Computed values

PBEsol on r²SCAN+rVV10 geometries gives a free-standing (001) slab of polar orthorhombic (Pca21) HfO₂ with 6 cation layers (c-axis polarization, 1×2 cell (52 Å²) containing 1 O vacancy and 1 Be in place of Hf, the dopants in the outermost cation plane on the P+ side, with 2 OH⁻ adsorbed on P+ and 2 H⁺ on P−) (remark: the same calculation in r2SCAN+rVV10 missed its lab check; includes a lasting rearrangement of the host; includes a rearrangement of a face with the dopants in the middle) a segregation energy per Be atom from the film center, negative if favored of -0.394 eV per Be.

r²SCAN+rVV10 gives a free-standing (110)-cut membrane of rutile-structured TiO₂ (P42/mnm) comprising 6 cationic layers (bare 2×1 supercell of 38 Å² with 1 Be substituting for Ti and 1 O vacancy, dopants in cation layer 2 from the surface) (remark: this method missed its lab check) a segregation energy per Be atom from the film center, negative if favored of 0.259 eV per Be.